PBEsol predicts that YCu3Al2 (space group Cmmm) has a B0 of 115 GPa. PBEsol predicts that ordered In0.75Ga0.25P0.75Sb0.25 (space group Pm) has a B0 of 61 GPa. PET-MAD-S 1.6 (machine-learned potential) predicts that Y2ZnIn (space group Amm2) has a B0 of 59 GPa. PBEsol gives Mg5CdS2Se2Te2 (space group P1) a B0 of 47 GPa. PET-MAD-S 1.6 (machine-learned potential) gives Ag2SnCl6 (space group R-3) a B0 of 13 GPa. PET-OMat-S (machine-learned potential) predicts that ordered W0.5Mo0.5Si0.5Ge1.5 (space group Amm2) has a B0 of 169 GPa. CHGNet 0.3.0 (machine-learned potential) gives RbNiAsF6 (space group P3) (remark: doubtful) a B0 of 25 GPa. PBEsol predicts that ordered Ti2Ni2InSb0.5P0.5 (space group I-4) has a B0 of 143 GPa. PET-OMAD-S (machine-learned potential) predicts that Pb3CdSe4 (space group C2/m) has a B0 of 52 GPa. HISS predicts that YNbN2 (space group P63/mmc) has a B0 of 269 GPa. HSEsol gives BNbO4 (space group I-4) a B0 of 145 GPa. PET-MAD-S 1.6 (machine-learned potential) gives HfNbN2 (space group P63/mmc) a B0 of 250 GPa. PET-OMat-S (machine-learned potential) predicts that SrZrPt2 (space group P4/mmm) has a B0 of 85 GPa. PET-OMat-S (machine-learned potential) predicts that MoRh3Ga2 (space group P4/mmm) has a B0 of 205 GPa. MACE-MPA-0 (machine-learned potential) gives ordered K1.5Rb0.5PdH2 (space group Amm2) a B0 of 20 GPa. PBEsol gives SrPt3Si2 (space group P6/mmm) a B0 of 158 GPa.